Computed values

Q: What does DFT (r2SCAN) give for a (V_N + 2H) defect near the interface of Si₃N₄ on the polar surfaces of Al₀.₂₅Ga₀.₇₅N (1.2 Å into amorphous Si₃N₄ from interface 1 (metal-polar Al₀.₂₅Ga₀.₇₅N(0001)/Si₃N₄)) (remark: one site in one model; the defect moves or rebonds away from this site; not checked against measurements)?
A: The binding energy (positive if bound) relative to 2 free H atoms (charge +3 before and after) is 6.50 eV and the binding energy (positive if bound) relative to 2 free H atoms (Fermi level at the VBM of Al0.25Ga0.75N) is 6.50 eV.

Task: estimate the DFT (r2SCAN) result for an O vacancy with added 2 H near the interface of amorphous Al2O3 on β-Ga2O3(-201) (3.1 Å into the amorphous Al2O3 from interface 1) (remark: one site in one model; a lower structure may be missing; the passivant doesn't stay bonded at the defect; its depth differs with its charge; not checked against measurements).
Answer: binding energy (positive if bound) relative to 2 free H atoms (Fermi level at the VBM of β-Ga2O3) 8.99 eV and binding energy (positive if bound) relative to 2 free H atoms (Fermi level at mid-gap of β-Ga2O3) 5.97 eV